According to MS2, VCoSi (space group F-43m) has a calculated lowest direct bandgap of 1.443 eV. According to PBEsol, Mg2ZnO3 (space group P4/nmm) (+3% [100] uniaxial strain, lateral dimensions fixed) has a calculated lowest direct bandgap of 2.887 eV. According to WC, LiGaO2 (space group I-42d) has a calculated lowest direct bandgap of 3.122 eV. As measured, LiGaO2 (orthorhombic, Pna21) has a band gap of 5.6 eV. At the LDA level, Ga4NPSbAs (space group I-4) shows a calculated lowest direct bandgap of 0.716 eV. At the HSE06 level, SrPb2O2I2 (space group C2/m) shows a calculated lowest direct bandgap of 3.461 eV. According to GW (G₀W₀@HSE06), AuAlS2 (space group R-3m) has a calculated lowest direct bandgap of 3.117 eV. According to PBEsol+SOC, Mg4BeSe2Te3 (space group Imm2) has a calculated lowest direct bandgap of 1.635 eV. According to r2SCAN, AlBN2 (space group P-4m2) (at 7.5 gigapascals) has a calculated lowest direct bandgap of 3.700 eV.